Calculated properties

1. (331) full-Heusler Rh$_{2}$ZrSn surface: r2SCAN meta-GGA E$_{surf}$ 1.47 J m-2
2. trigonal Tl$_{2}$Sb$_{4}$O$_{9}$ (P3): r2SCAN+rVV10 formation energy from the elements -1.39 eV/atom
3. trigonal SrHgCdF$_{6}$ (P3m1): r2SCAN meta-GGA density 6.57 g/cm3, ΔE vs. competing phases 12 meV atom⁻¹, energy of cohesion 3.73 eV/atom
4. orthorhombic ZnAc$_{2}$O$_{4}$ (Cmce): r2SCAN meta-GGA density 9.24 g/cm3, ΔE vs. competing phases 20 meV atom⁻¹, energy of cohesion 5.86 eV/atom
5. tetragonal KNi$_{2}$As$_{2}$ (I4/mmm): r2SCAN meta-GGA density 5.06 g/cm3, energy of cohesion 3.62 eV/atom, DOS at the Fermi level 0.53 per eV per atom
6. MgO/NiO/NiO/Au(100) under 2% compressive strain: PBE+U work function W 3.64 eV, E$_{ord}$ 73.1 meV, film stress × thickness -8.32 N/m, work of separation per unit area 0.331 J m-2
7. NbRh (Pmma): r2SCAN+rVV10 formation energy from the elements -0.42 eV/atom
8. GaAs incorporating 20% GaP and 10^18.9 magnesium atoms per cm³, grown at 1000 °C with anion share 0.8 under a hydrogen pressure of 10^−2 bar and subsequently heat-treated at 500 °C: r2SCAN (remark: in holes, at the solubility limit) doping limit in cm⁻³ (log10) 19.79
9. Mo2N (I41/amd), (001) surface: r2SCAN+rVV10 E$_{surf}$ 2.31 J m-2
10. (0001) trigonal YZrRe$_{4}$ surface (P$\bar{3}$m1), another termination: DFT (PBE) E$_{surf}$ 2.18 J m-2
11. orthorhombic Sr$_{3}$SnSe$_{4}$ (Pmm2): r2SCAN+rVV10 formation energy from the elements -1.88 eV/atom
12. InSe: monolayer InSe with 2 O and 1 H added, and 1 In and 1 Se removed, structure 38bb87: PBEsol energy relative to the initial configuration -2.41 eV